CsLiTeBr6 [P312, trigonal] by r2SCAN+rVV10 -> energy above the hull (EAH) 72 meV/atom, cohesive energy 2.59 eV per atom, crystal density 3.64 g/cc, heat of formation with spin-orbit effects included -1.049 eV per atom
Ca2ScIr4Ge3 [P-4m2, tetragonal] by r2SCAN meta-GGA -> volume-normalised absorption cross-section of a small spherical particle in water over 400–700 nm 14 μm²/μm³, volume-normalised absorption cross-section of a small spherical particle in water over 700–1350 nm 6.0 μm²/μm³
ordered W0.625Mo0.375 [P4/mmm, tetragonal] by r2SCAN meta-GGA -> average Bader volume of W 16.3 Å^3, average Bader volume of Mo 15.0 Å^3
Y5Pt3 [P63/mcm, hexagonal] by r2SCAN meta-GGA -> free-carrier plasma frequency 2.45 eV, root-mean-square Fermi velocity 2.45 ×10⁵ m/s, figure of merit ρ0λ 21.1 ×10⁻¹⁶ Ω m², lowest plasma frequency ωp 2.03 eV, largest principal plasma frequency 3.13 eV, resistivity scaling figure of merit ρλ for the best axis 13.3 ×10⁻¹⁶ Ω m²